Relaxed structures from a DFT study of the reaction OH* + N2H4 → NHNH2* + H2O (surface group's replacement) on hydroxylated anatase TiO2(001), with 4.7 terminal OH per nm²

They can include metastable forms and reference structures, such as a clean host or a free molecule. Learned potentials proposed many of the starting structures, and made any amorphous part.

A slab (H16N2O78Ti36), relaxed in r2SCAN+rVV10 with the first 63 atoms held:
132
Lattice="11.3252 0 0 0 11.3252 0 0 0 27.5" pbc="T T F"
H 8.209 0.358 6
H 1.219 0.565 6.51
H 5.074 3.08 6.616
O 7.602 0.597 6.709
H 11.316 2.146 6.725
O 0.296 0.587 6.818
O 3.492 0.589 6.821
H 3.692 1.567 6.768
H 7.426 2.144 6.76
O 11.254 3.138 6.788
O 4.137 3.077 6.883
O 7.269 3.125 6.881
O 0.017 5.879 7.621
O 3.733 5.895 7.627
O 7.56 5.909 7.598
O 11.28 9.149 7.622
O 3.805 9.166 7.598
O 7.571 9.197 7.658
Ti 11.31 4.165 8.206
Ti 3.755 10.856 8.22
Ti 7.536 10.867 8.233
Ti 3.772 4.221 8.28
Ti 7.527 4.213 8.252
Ti 11.322 10.812 8.269
Ti -0.001 7.499 8.414
Ti 3.772 7.538 8.405
Ti 7.549 7.511 8.417
O 5.666 11.151 8.643
O 1.909 3.917 8.657
O 9.411 4.004 8.693
O 9.453 11.131 8.65
O 5.644 4.198 8.778
O 5.663 7.532 8.775
O 9.434 7.519 8.785
O 1.884 7.566 8.78
O 1.871 10.9 8.752
O 3.765 3.738 10.233
O 7.541 3.722 10.218
O 11.323 3.737 10.187
O 7.551 11.246 10.197
O 11.315 11.25 10.237
O 3.781 11.277 10.204
O 3.774 7.502 10.328
O 7.546 7.479 10.333
O 11.324 7.494 10.337
Ti 1.874 3.714 10.639
Ti 9.431 3.734 10.633
Ti 5.655 11.305 10.639
Ti 9.438 11.298 10.65
Ti 5.659 3.75 10.664
Ti 1.887 7.501 10.727
Ti 5.658 7.518 10.728
Ti 9.437 7.509 10.728
Ti 1.89 11.271 10.658
O 1.876 1.839 11.058
O 5.665 1.846 11.059
O 9.434 1.844 11.06
O 1.883 5.615 11.093
O 5.657 5.631 11.125
O 9.435 5.617 11.103
O 1.894 9.389 11.119
O 5.66 9.404 11.093
O 9.427 9.398 11.096
O 5.651 11.287 12.609
O 9.435 11.297 12.636
O 1.869 3.717 12.673
O 5.66 3.722 12.696
O 9.44 3.724 12.68
O 1.883 7.503 12.688
O 5.659 7.521 12.69
O 9.431 7.515 12.679
O 1.891 11.291 12.651
Ti 1.885 9.406 13.038
Ti 5.659 9.411 13.029
Ti 9.433 9.417 13.028
Ti 1.88 1.85 13.107
Ti 5.656 1.835 13.079
Ti 9.434 1.868 13.092
Ti 1.879 5.596 13.116
Ti 5.664 5.598 13.123
Ti 9.431 5.608 13.117
O 3.772 9.402 13.433
O 7.545 9.405 13.426
O 11.321 9.403 13.425
O 3.769 1.834 13.534
O 7.556 1.815 13.512
O 11.318 1.813 13.545
O 3.767 5.604 13.544
O 7.543 5.601 13.557
O 11.32 5.609 13.551
O 5.671 1.455 14.984
O 9.435 5.96 15.032
O 1.883 9.442 14.986
O 9.437 9.433 14.976
O 5.657 9.458 14.984
O 1.892 1.651 15.083
O 9.416 1.707 15.094
O 1.882 5.901 15.064
O 5.649 5.89 15.069
Ti 7.546 9.409 15.348
Ti 11.32 9.431 15.345
Ti 3.771 9.415 15.351
Ti 3.791 1.388 15.5
Ti 7.55 1.392 15.479
Ti 11.318 1.437 15.523
Ti 3.773 6.09 15.504
Ti 7.551 6.09 15.537
Ti 11.308 6.12 15.517
O 3.757 7.779 16.138
O 7.583 11.06 16.143
O 11.323 11.082 16.138
O 0.014 7.811 16.152
O 7.533 7.8 16.155
O 3.744 11.049 16.169
O 4.059 2.453 16.93
O 7.2 2.51 16.905
H 4.041 3.459 16.862
H 11.092 4.1 16.919
O 3.764 4.969 16.918
O 7.608 5.053 16.95
O 0.002 2.532 16.953
H 7.537 4.062 17.006
O 11.231 5.088 16.966
H 6.262 2.489 17.165
H 0.739 2.62 17.653
H 3.06 4.891 17.658
H 2.737 2.621 18.49
H 1.128 4.885 18.519
N 1.853 3.034 18.787
N 2.009 4.462 18.814
H 1.59 2.672 19.697
H 2.269 4.793 19.736

A slab (H16N2O78Ti36), relaxed in r2SCAN+rVV10 with the first 63 atoms held:
132
Lattice="11.3252 0 0 0 11.3252 0 0 0 27.5" pbc="T T F"
H 8.209 0.358 6
H 1.219 0.565 6.51
H 5.074 3.08 6.616
O 7.602 0.597 6.709
H 11.316 2.146 6.725
O 0.296 0.587 6.818
O 3.492 0.589 6.821
H 3.692 1.567 6.768
H 7.426 2.144 6.76
O 11.254 3.138 6.788
O 4.137 3.077 6.883
O 7.269 3.125 6.881
O 0.017 5.879 7.621
O 3.733 5.895 7.627
O 7.56 5.909 7.598
O 11.28 9.149 7.622
O 3.805 9.166 7.598
O 7.571 9.197 7.658
Ti 11.31 4.165 8.206
Ti 3.755 10.856 8.22
Ti 7.536 10.867 8.233
Ti 3.772 4.221 8.28
Ti 7.527 4.213 8.252
Ti 11.322 10.812 8.269
Ti -0.001 7.499 8.414
Ti 3.772 7.538 8.405
Ti 7.549 7.511 8.417
O 5.666 11.151 8.643
O 1.909 3.917 8.657
O 9.411 4.004 8.693
O 9.453 11.131 8.65
O 5.644 4.198 8.778
O 5.663 7.532 8.775
O 9.434 7.519 8.785
O 1.884 7.566 8.78
O 1.871 10.9 8.752
O 3.765 3.738 10.233
O 7.541 3.722 10.218
O 11.323 3.737 10.187
O 7.551 11.246 10.197
O 11.315 11.25 10.237
O 3.781 11.277 10.204
O 3.774 7.502 10.328
O 7.546 7.479 10.333
O 11.324 7.494 10.337
Ti 1.874 3.714 10.639
Ti 9.431 3.734 10.633
Ti 5.655 11.305 10.639
Ti 9.438 11.298 10.65
Ti 5.659 3.75 10.664
Ti 1.887 7.501 10.727
Ti 5.658 7.518 10.728
Ti 9.437 7.509 10.728
Ti 1.89 11.271 10.658
O 1.876 1.839 11.058
O 5.665 1.846 11.059
O 9.434 1.844 11.06
O 1.883 5.615 11.093
O 5.657 5.631 11.125
O 9.435 5.617 11.103
O 1.894 9.389 11.119
O 5.66 9.404 11.093
O 9.427 9.398 11.096
O 1.878 11.29 12.65
O 5.648 11.289 12.613
O 9.445 11.296 12.634
O 1.888 3.722 12.676
O 5.668 3.725 12.691
O 9.411 3.727 12.679
O 1.867 7.512 12.669
O 5.664 7.517 12.698
O 9.441 7.509 12.688
Ti 1.87 9.41 13.042
Ti 5.662 9.412 13.028
Ti 9.442 9.415 13.031
Ti 1.863 1.849 13.111
Ti 5.662 1.836 13.081
Ti 9.445 1.862 13.099
Ti 1.869 5.605 13.091
Ti 5.674 5.592 13.119
Ti 9.433 5.598 13.125
O 3.767 9.404 13.429
O 7.548 9.413 13.42
O 11.321 9.413 13.443
O 3.772 1.836 13.53
O 7.545 1.81 13.514
O 11.313 1.863 13.543
O 3.778 5.63 13.521
O 11.319 5.589 13.539
O 7.54 5.63 13.576
O 5.662 1.486 15.006
O 1.893 6.037 14.983
O 1.886 9.397 15
O 9.431 9.41 14.982
O 5.658 9.451 14.973
O 1.903 1.576 15.062
O 9.401 1.63 15.077
O 5.63 5.757 15.12
O 9.451 5.853 15.073
Ti 3.772 9.393 15.338
Ti 7.548 9.387 15.34
Ti 11.315 9.397 15.38
Ti 3.785 1.371 15.475
Ti 7.551 1.366 15.48
Ti 0.008 6.074 15.517
Ti 3.772 6.078 15.457
Ti 11.305 1.407 15.564
Ti 7.557 6.043 15.563
O 3.819 7.754 16.115
O 7.516 7.758 16.128
O 7.556 11.03 16.141
O 11.307 7.767 16.174
O 0.001 11.007 16.223
O 3.751 11.033 16.174
O 0.039 2.44 16.926
O 7.271 2.485 16.922
H 3.804 3.427 16.912
H 0.093 3.961 16.912
O 3.377 4.908 16.85
O 0.266 4.961 16.874
O 3.929 2.426 16.959
H 2.416 4.915 17.022
O 7.617 5.045 17.008
H 7.603 4.053 17.058
H 6.352 2.474 17.231
H 1.045 2.156 18.027
H 2.661 0.049 18.091
H 1.044 0.072 18.054
H 2.734 2.127 18.184
N 1.845 0.335 18.628
N 1.86 1.784 18.639
H 1.794 2.112 19.597

A slab (H16N2O78Ti36), relaxed in r2SCAN+rVV10 with the first 63 atoms held:
132
Lattice="11.3252 0 0 0 11.3252 0 0 0 27.5" pbc="T T F"
H 8.209 0.358 6
H 1.219 0.565 6.51
H 5.074 3.08 6.616
O 7.602 0.597 6.709
H 11.316 2.146 6.725
O 0.296 0.587 6.818
O 3.492 0.589 6.821
H 3.692 1.567 6.768
H 7.426 2.144 6.76
O 11.254 3.138 6.788
O 4.137 3.077 6.883
O 7.269 3.125 6.881
O 0.017 5.879 7.621
O 3.733 5.895 7.627
O 7.56 5.909 7.598
O 11.28 9.149 7.622
O 3.805 9.166 7.598
O 7.571 9.197 7.658
Ti 11.31 4.165 8.206
Ti 3.755 10.856 8.22
Ti 7.536 10.867 8.233
Ti 3.772 4.221 8.28
Ti 7.527 4.213 8.252
Ti 11.322 10.812 8.269
Ti -0.001 7.499 8.414
Ti 3.772 7.538 8.405
Ti 7.549 7.511 8.417
O 5.666 11.151 8.643
O 1.909 3.917 8.657
O 9.411 4.004 8.693
O 9.453 11.131 8.65
O 5.644 4.198 8.778
O 5.663 7.532 8.775
O 9.434 7.519 8.785
O 1.884 7.566 8.78
O 1.871 10.9 8.752
O 3.765 3.738 10.233
O 7.541 3.722 10.218
O 11.323 3.737 10.187
O 7.551 11.246 10.197
O 11.315 11.25 10.237
O 3.781 11.277 10.204
O 3.774 7.502 10.328
O 7.546 7.479 10.333
O 11.324 7.494 10.337
Ti 1.874 3.714 10.639
Ti 9.431 3.734 10.633
Ti 5.655 11.305 10.639
Ti 9.438 11.298 10.65
Ti 5.659 3.75 10.664
Ti 1.887 7.501 10.727
Ti 5.658 7.518 10.728
Ti 9.437 7.509 10.728
Ti 1.89 11.271 10.658
O 1.876 1.839 11.058
O 5.665 1.846 11.059
O 9.434 1.844 11.06
O 1.883 5.615 11.093
O 5.657 5.631 11.125
O 9.435 5.617 11.103
O 1.894 9.389 11.119
O 5.66 9.404 11.093
O 9.427 9.398 11.096
O 1.877 11.285 12.643
O 5.657 11.294 12.625
O 9.435 11.292 12.63
O 1.883 3.72 12.672
O 5.651 3.733 12.695
O 9.437 3.729 12.68
O 1.87 7.497 12.698
O 5.663 7.529 12.673
O 9.445 7.509 12.687
Ti 1.866 9.401 13.042
Ti 5.659 9.421 13.026
Ti 9.443 9.413 13.032
Ti 1.86 1.833 13.11
Ti 5.659 1.854 13.09
Ti 9.449 1.856 13.094
Ti 1.874 5.578 13.111
Ti 5.672 5.617 13.1
Ti 9.44 5.595 13.121
O 3.768 9.416 13.424
O 7.547 9.406 13.424
O 11.317 9.426 13.44
O 3.772 1.826 13.53
O 7.543 1.826 13.513
O 11.315 1.857 13.529
O 3.764 5.641 13.528
O 7.55 5.612 13.542
O 0.006 5.62 13.578
O 1.894 1.547 15.044
O 5.665 1.593 15.04
O 9.405 1.586 15.048
O 5.652 6.001 15.008
O 1.883 9.414 14.989
O 5.655 9.392 14.978
O 9.43 9.406 14.985
O 1.917 5.748 15.125
O 9.421 5.85 15.074
Ti 3.767 9.401 15.332
Ti 7.547 9.383 15.339
Ti 11.318 9.402 15.381
Ti 3.772 1.38 15.482
Ti 7.556 1.373 15.475
Ti 3.77 6.084 15.468
Ti 7.542 6.078 15.516
Ti 11.309 1.392 15.56
Ti 11.312 6.043 15.559
O 3.736 7.75 16.112
O 3.783 11.037 16.142
O 7.514 11.041 16.123
O 0.02 7.742 16.151
O 7.554 7.77 16.155
O 11.319 10.994 16.216
O 11.317 2.469 16.881
H 3.975 3.427 16.896
H 11.159 3.984 16.912
O 4.157 4.974 16.938
O 7.324 5.017 16.927
O 3.814 2.438 16.961
O 7.49 2.449 16.984
H 7.476 4.033 16.987
O 11.248 4.992 16.986
H 5.105 5.05 17.155
H 6.812 2.191 17.621
H 0.974 2.593 18.04
H 2.638 2.454 18.188
H 1.158 4.652 18.545
H 2.769 4.507 18.557
N 1.796 2.779 18.716
N 1.927 4.189 19.033
H 1.683 2.255 19.578

A slab (H16N2O78Ti36), relaxed in r2SCAN+rVV10 with the first 63 atoms held:
132
Lattice="11.3252 0 0 0 11.3252 0 0 0 27.5" pbc="T T F"
H 8.209 0.358 6
H 1.219 0.565 6.51
H 5.074 3.08 6.616
O 7.602 0.597 6.709
H 11.316 2.146 6.725
O 0.296 0.587 6.818
O 3.492 0.589 6.821
H 3.692 1.567 6.768
H 7.426 2.144 6.76
O 11.254 3.138 6.788
O 4.137 3.077 6.883
O 7.269 3.125 6.881
O 0.017 5.879 7.621
O 3.733 5.895 7.627
O 7.56 5.909 7.598
O 11.28 9.149 7.622
O 3.805 9.166 7.598
O 7.571 9.197 7.658
Ti 11.31 4.165 8.206
Ti 3.755 10.856 8.22
Ti 7.536 10.867 8.233
Ti 3.772 4.221 8.28
Ti 7.527 4.213 8.252
Ti 11.322 10.812 8.269
Ti -0.001 7.499 8.414
Ti 3.772 7.538 8.405
Ti 7.549 7.511 8.417
O 9.453 11.131 8.65
O 5.666 11.151 8.643
O 1.91 3.917 8.657
O 9.411 4.004 8.693
O 5.644 4.198 8.778
O 5.663 7.532 8.775
O 9.434 7.519 8.785
O 1.884 7.566 8.78
O 1.871 10.9 8.752
O 3.765 3.738 10.233
O 7.541 3.722 10.218
O 11.323 3.737 10.187
O 7.551 11.246 10.197
O 11.315 11.25 10.237
O 3.781 11.277 10.204
O 3.774 7.502 10.328
O 7.546 7.479 10.333
O 11.324 7.494 10.337
Ti 1.874 3.714 10.639
Ti 9.431 3.734 10.633
Ti 5.655 11.305 10.639
Ti 9.438 11.298 10.65
Ti 5.659 3.75 10.664
Ti 1.887 7.501 10.727
Ti 5.658 7.518 10.728
Ti 9.437 7.51 10.728
Ti 1.89 11.271 10.658
O 1.876 1.839 11.058
O 5.665 1.846 11.06
O 9.434 1.844 11.06
O 1.883 5.615 11.093
O 5.657 5.632 11.125
O 9.435 5.617 11.103
O 1.894 9.389 11.119
O 5.66 9.404 11.093
O 9.427 9.398 11.096
O 1.847 11.283 12.64
O 5.673 11.294 12.638
O 9.428 11.298 12.642
O 1.903 3.708 12.66
O 5.634 3.732 12.677
O 9.424 3.726 12.667
O 1.86 7.505 12.701
O 5.696 7.522 12.695
O 9.428 7.51 12.684
Ti 9.427 9.418 13.03
Ti 1.875 1.832 13.085
Ti 5.627 1.855 13.077
Ti 9.421 1.877 13.076
Ti 1.895 5.58 13.09
Ti 5.672 5.604 13.11
Ti 9.438 5.611 13.116
Ti 1.844 9.403 13.063
Ti 5.692 9.414 13.056
O 3.768 9.417 13.43
O 3.749 1.777 13.497
O 7.543 1.84 13.487
O 11.296 1.818 13.518
O 0.005 5.569 13.503
O 3.794 5.683 13.497
O 7.557 9.412 13.479
O 11.303 9.393 13.481
O 7.545 5.595 13.563
O 1.866 1.651 15.045
O 5.628 1.809 15.021
O 1.927 5.672 15.027
O 5.669 9.377 15.007
O 9.43 9.391 14.968
O 1.867 9.525 15.013
O 9.414 1.819 15.119
O 5.637 5.749 15.111
O 9.461 5.875 15.051
Ti 3.767 9.43 15.314
Ti 7.506 1.553 15.448
Ti 7.579 9.416 15.441
Ti 11.284 9.378 15.437
Ti 3.761 1.447 15.508
Ti 11.3 1.462 15.481
Ti 0.044 5.96 15.48
Ti 7.561 6.022 15.541
Ti 3.79 6.054 15.476
O 7.382 11.209 15.93
O 0.237 7.653 15.975
O 3.705 7.742 16.041
O 7.511 7.723 16.124
O 3.831 11.085 16.106
O 11.277 11.129 16.083
O 0.179 2.476 17.026
O 3.759 2.451 16.983
O 7.319 2.51 17.043
H 3.77 3.449 17.03
O 3.61 5.027 17.024
O 7.649 5.049 17
O 0.053 5.054 17.013
H 7.609 4.057 17.099
H 11.305 4.068 17.105
H 1.06 2.378 17.414
H 6.425 2.471 17.412
H 2.721 5.119 17.398
H 9.81 8.055 17.369
H 9.029 10.752 17.403
N 10.036 9.041 17.466
N 8.805 9.764 17.471
H 10.551 9.168 18.335
H 8.279 9.605 18.328

A slab (H12O78Ti36), relaxed in r2SCAN+rVV10 with the first 63 atoms held:
126
Lattice="11.3252 0 0 0 11.3252 0 0 0 27.5" pbc="T T F"
H 8.209 0.358 6
H 1.219 0.565 6.51
H 5.074 3.08 6.616
O 7.602 0.597 6.709
H 11.316 2.146 6.725
O 0.296 0.587 6.818
O 3.492 0.589 6.821
H 3.692 1.567 6.768
H 7.426 2.144 6.76
O 11.254 3.138 6.788
O 4.137 3.077 6.883
O 7.269 3.125 6.881
O 0.017 5.879 7.621
O 3.733 5.895 7.627
O 7.56 5.909 7.598
O 11.28 9.149 7.622
O 3.805 9.166 7.598
O 7.571 9.197 7.658
Ti 11.31 4.165 8.206
Ti 3.755 10.856 8.22
Ti 7.536 10.867 8.233
Ti 3.772 4.221 8.28
Ti 7.527 4.213 8.252
Ti 11.322 10.812 8.269
Ti -0.001 7.499 8.414
Ti 3.772 7.538 8.405
Ti 7.549 7.511 8.417
O 9.453 11.131 8.65
O 5.666 11.151 8.643
O 1.91 3.917 8.657
O 9.411 4.004 8.693
O 5.644 4.198 8.778
O 5.663 7.532 8.775
O 9.434 7.519 8.785
O 1.884 7.566 8.78
O 1.871 10.9 8.752
O 3.765 3.738 10.233
O 7.541 3.722 10.218
O 11.323 3.737 10.187
O 7.551 11.246 10.197
O 11.315 11.25 10.237
O 3.781 11.277 10.204
O 3.774 7.502 10.328
O 7.546 7.479 10.333
O 11.324 7.494 10.337
Ti 1.874 3.714 10.639
Ti 9.431 3.734 10.633
Ti 5.655 11.305 10.639
Ti 9.438 11.298 10.65
Ti 5.659 3.75 10.664
Ti 1.887 7.501 10.727
Ti 5.658 7.518 10.728
Ti 9.437 7.51 10.728
Ti 1.89 11.271 10.658
O 1.876 1.839 11.058
O 5.665 1.846 11.06
O 9.434 1.844 11.06
O 1.883 5.615 11.093
O 5.657 5.632 11.125
O 9.435 5.617 11.103
O 1.894 9.389 11.119
O 5.66 9.404 11.093
O 9.427 9.398 11.096
O 1.958 11.29 12.637
O 5.647 11.285 12.607
O 9.368 11.295 12.62
O 1.863 3.714 12.678
O 5.668 3.732 12.692
O 9.444 3.72 12.691
O 1.841 7.514 12.688
O 5.659 7.514 12.698
O 9.468 7.517 12.698
Ti 1.881 9.408 13.047
Ti 5.656 9.408 13.034
Ti 9.431 9.419 13.037
Ti 1.968 1.843 13.069
Ti 5.658 1.838 13.059
Ti 9.353 1.859 13.061
Ti 1.849 5.613 13.119
Ti 5.664 5.601 13.143
Ti 9.455 5.622 13.155
O 3.768 9.387 13.439
O 7.542 9.385 13.427
O 11.319 9.522 13.43
O 11.316 1.719 13.458
O 7.529 1.825 13.482
O 3.794 1.856 13.502
O 11.32 5.56 13.536
O 3.764 5.631 13.552
O 7.55 5.628 13.596
H 11.262 3.827 14.632
O 5.671 1.457 14.97
O 1.926 1.673 15.033
O 9.378 1.708 15.048
O 1.869 5.969 15.04
O 1.878 9.478 14.997
O 5.657 9.47 14.982
O 9.429 9.492 14.978
O 5.631 5.806 15.125
O 9.472 5.885 15.104
Ti 0.002 1.682 15.294
Ti 11.315 9.586 15.347
Ti 3.769 9.436 15.358
Ti 7.543 9.415 15.35
Ti 3.803 1.417 15.514
Ti 7.529 1.396 15.487
Ti 3.767 6.095 15.502
O 0.006 3.578 15.574
Ti 7.573 6.069 15.572
Ti 0.028 6.087 15.675
O 11.295 7.84 16.02
O 11.31 11.281 16.031
O 3.774 7.781 16.12
O 7.544 7.793 16.137
O 7.562 11.067 16.15
O 3.761 11.065 16.169
O 4.048 2.498 16.895
O 7.2 2.516 16.903
O 3.452 4.987 16.948
H 3.844 3.479 16.974
O 7.611 5.074 17.016
H 7.564 4.084 17.072
H 6.27 2.512 17.193
H 2.527 5.012 17.255
O 0.367 5.54 17.391
H 0.307 6.235 18.057

A slab (H14N2O77Ti36), relaxed in r2SCAN+rVV10 with the first 63 atoms held:
129
Lattice="11.3252 0 0 0 11.3252 0 0 0 27.5" pbc="T T F"
H 8.209 0.358 6
H 1.219 0.565 6.51
H 5.074 3.08 6.616
O 7.602 0.597 6.709
H 11.316 2.146 6.725
O 0.296 0.587 6.818
O 3.492 0.589 6.821
H 3.692 1.567 6.768
H 7.426 2.144 6.76
O 11.254 3.138 6.788
O 4.137 3.077 6.883
O 7.269 3.125 6.881
O 0.017 5.879 7.621
O 3.733 5.895 7.627
O 7.56 5.909 7.598
O 11.28 9.149 7.622
O 3.805 9.166 7.598
O 7.571 9.197 7.658
Ti 11.31 4.165 8.206
Ti 3.755 10.856 8.22
Ti 7.536 10.867 8.233
Ti 3.772 4.221 8.28
Ti 7.527 4.213 8.252
Ti 11.322 10.812 8.269
Ti -0.001 7.499 8.414
Ti 3.772 7.538 8.405
Ti 7.549 7.511 8.417
O 5.666 11.151 8.643
O 1.909 3.917 8.657
O 9.411 4.004 8.693
O 9.453 11.131 8.65
O 5.644 4.198 8.778
O 5.663 7.532 8.775
O 9.434 7.519 8.785
O 1.884 7.566 8.78
O 1.871 10.9 8.752
O 3.765 3.738 10.233
O 7.541 3.722 10.218
O 11.323 3.737 10.187
O 7.551 11.246 10.197
O 11.315 11.25 10.237
O 3.781 11.277 10.204
O 3.774 7.502 10.328
O 7.546 7.479 10.333
O 11.324 7.494 10.337
Ti 1.874 3.714 10.639
Ti 9.431 3.734 10.633
Ti 5.655 11.305 10.639
Ti 9.438 11.298 10.65
Ti 5.659 3.75 10.664
Ti 1.887 7.501 10.727
Ti 5.658 7.518 10.728
Ti 9.437 7.509 10.728
Ti 1.89 11.271 10.658
O 1.876 1.839 11.058
O 5.665 1.846 11.059
O 9.434 1.844 11.06
O 1.883 5.615 11.093
O 5.657 5.631 11.125
O 9.435 5.617 11.103
O 1.894 9.389 11.119
O 5.66 9.404 11.093
O 9.427 9.398 11.096
O 1.885 11.279 12.628
O 5.651 11.304 12.632
O 9.431 11.294 12.627
O 1.875 3.72 12.674
O 5.677 3.738 12.696
O 9.423 3.723 12.679
O 1.89 7.502 12.693
O 5.665 7.53 12.685
O 9.424 7.511 12.695
Ti 1.883 9.399 13.035
Ti 5.655 9.427 13.026
Ti 9.423 9.406 13.026
Ti 1.875 1.83 13.08
Ti 9.427 1.843 13.105
Ti 5.664 1.868 13.098
Ti 1.9 5.584 13.111
Ti 5.676 5.625 13.14
Ti 9.424 5.579 13.114
O 3.767 9.42 13.428
O 11.316 9.437 13.423
O 7.541 9.453 13.422
O 3.774 1.837 13.51
O 7.539 1.832 13.549
O 11.319 1.849 13.526
O 11.323 5.663 13.524
O 3.769 5.626 13.553
O 7.563 5.656 13.588
O 1.89 1.436 14.982
O 9.446 1.56 15.042
O 1.878 9.393 14.99
O 5.653 9.387 14.976
O 9.426 9.382 14.979
O 5.631 1.654 15.08
O 9.468 5.671 15.1
O 1.873 5.771 15.09
O 5.655 5.914 15.053
Ti 3.768 9.386 15.345
Ti 7.536 9.415 15.342
Ti 11.314 9.401 15.333
Ti 0.003 1.371 15.492
Ti 3.771 1.371 15.461
Ti 7.553 1.408 15.531
Ti 11.32 6.043 15.484
Ti 3.785 6.058 15.538
Ti 7.575 6.055 15.601
O 11.311 7.715 16.079
O 3.748 7.756 16.146
O 7.527 7.757 16.136
O 3.792 11.031 16.129
O 7.529 11.023 16.154
O 11.306 11.008 16.156
O 0.188 2.46 16.88
O 3.441 2.514 16.878
O 7.578 2.485 16.906
H 0.065 3.448 16.967
H 7.23 3.449 17.005
H 3.776 4.066 17.02
O 3.858 5.059 17.013
H 2.508 2.476 17.149
O 0.019 5.022 17.067
N 6.994 4.96 17.12
H 0.78 5.226 17.627
N 8.216 5.51 17.569
H 6.181 5.226 17.672
H 8.934 4.815 17.751
H 8.154 6.215 18.292

A slab (H14N2O77Ti36), relaxed in r2SCAN+rVV10 with the first 63 atoms held:
129
Lattice="11.3252 0 0 0 11.3252 0 0 0 27.5" pbc="T T F"
H 8.209 0.358 6
H 1.219 0.565 6.51
H 5.074 3.08 6.616
O 7.602 0.597 6.709
H 11.316 2.146 6.725
O 0.296 0.587 6.818
O 3.492 0.589 6.821
H 3.692 1.567 6.768
H 7.426 2.144 6.76
O 11.254 3.138 6.788
O 4.137 3.077 6.883
O 7.269 3.125 6.881
O 0.017 5.879 7.621
O 3.733 5.895 7.627
O 7.56 5.909 7.598
O 11.28 9.149 7.622
O 3.805 9.166 7.598
O 7.571 9.197 7.658
Ti 11.31 4.165 8.206
Ti 3.755 10.856 8.22
Ti 7.536 10.867 8.233
Ti 3.772 4.221 8.28
Ti 7.527 4.213 8.252
Ti 11.322 10.812 8.269
Ti -0.001 7.499 8.414
Ti 3.772 7.538 8.405
Ti 7.549 7.511 8.417
O 5.666 11.151 8.643
O 1.909 3.917 8.657
O 9.411 4.004 8.693
O 9.453 11.131 8.65
O 5.644 4.198 8.778
O 5.663 7.532 8.775
O 9.434 7.519 8.785
O 1.884 7.566 8.78
O 1.871 10.9 8.752
O 3.765 3.738 10.233
O 7.541 3.722 10.218
O 11.323 3.737 10.187
O 7.551 11.246 10.197
O 11.315 11.25 10.237
O 3.781 11.277 10.204
O 3.774 7.502 10.328
O 7.546 7.479 10.333
O 11.324 7.494 10.337
Ti 1.874 3.714 10.639
Ti 9.431 3.734 10.633
Ti 5.655 11.305 10.639
Ti 9.438 11.298 10.65
Ti 5.659 3.75 10.664
Ti 1.887 7.501 10.727
Ti 5.658 7.518 10.728
Ti 9.437 7.509 10.728
Ti 1.89 11.271 10.658
O 1.876 1.839 11.058
O 5.665 1.846 11.059
O 9.434 1.844 11.06
O 1.883 5.615 11.093
O 5.657 5.631 11.125
O 9.435 5.617 11.103
O 1.894 9.389 11.119
O 5.66 9.404 11.093
O 9.427 9.398 11.096
O 5.651 11.292 12.609
O 9.431 11.294 12.626
O 1.867 3.726 12.67
O 5.672 3.734 12.7
O 9.438 3.723 12.679
O 1.892 7.507 12.685
O 5.667 7.524 12.692
O 9.42 7.51 12.696
O 1.885 11.293 12.654
Ti 1.881 9.411 13.035
Ti 5.654 9.417 13.025
Ti 9.424 9.406 13.025
Ti 5.663 1.845 13.083
Ti 9.429 1.841 13.106
Ti 1.873 1.857 13.098
Ti 1.897 5.602 13.104
Ti 5.675 5.609 13.145
Ti 9.428 5.577 13.113
O 3.767 9.418 13.427
O 11.315 9.435 13.419
O 7.54 9.455 13.422
O 3.764 1.836 13.51
O 7.544 1.846 13.526
O 3.771 5.627 13.549
O 11.321 5.669 13.517
O 0 1.833 13.553
O 7.565 5.658 13.597
O 5.645 1.453 14.989
O 9.42 1.554 15.038
O 1.876 9.361 14.985
O 5.652 9.406 14.979
O 9.426 9.388 14.977
O 1.906 1.665 15.081
O 9.475 5.653 15.107
O 1.871 5.838 15.06
O 5.652 5.842 15.077
Ti 3.767 9.381 15.342
Ti 7.537 9.406 15.339
Ti 11.314 9.407 15.331
Ti 3.763 1.37 15.462
Ti 7.535 1.371 15.502
Ti 11.309 1.409 15.53
Ti 3.777 6.054 15.535
Ti 11.324 6.056 15.482
Ti 7.584 6.037 15.605
O 7.519 7.74 16.121
O 11.283 7.728 16.086
O 3.776 7.751 16.145
O 0.012 11.025 16.136
O 3.736 11.029 16.121
O 7.55 11.002 16.169
O 7.369 2.45 16.881
O 4.062 2.492 16.904
O 11.251 2.455 16.939
H 11.301 3.449 17.009
H 7.191 3.458 17.002
H 3.77 4.055 17.02
O 0.139 5.019 17.037
O 3.713 5.05 17.008
H 4.972 2.407 17.232
N 7.036 4.97 17.165
H 1.006 5.106 17.46
N 8.266 5.532 17.581
H 6.24 5.265 17.726
H 8.984 4.841 17.778
H 8.211 6.255 18.288
